Simulation summary

amorphous SiO₂ with 4.1 OH per 100 Å² of surface, reaction Ru(acac)2(CO)2 → Ru(acac)2(CO)* + CO (Ru(acac)2(CO)2 = bis(acetylacetonato)dicarbonylruthenium) at a full inhibitor layer of acetic acid (bound by AcOH + OH* → C2H3O2* + H2O; 3.4 per nm²), at a gas pressure of 10 Pa, in a 1.45 nm² simulation cell | transition-state theory on optB88-vdW//r2SCAN+rVV10 (remark: not checked against measurements; one patch of a glass that a learned potential made; the separated products may be too high; the slab has a lower form; with estimated vibrations) | activation energy from the local Arrhenius slope for gaseous product desorption at 250 °C: 0.37 eV | log10(k_des/s⁻¹) of the gaseous product at 250 °C: 12.3